Computed values

Compound, Space group, Method, Electrical resistivity at 300 K [uOhm cm]
orthorhombic Ba1 In2 Rh1, Cmcm, DFT (r2SCAN), 30.0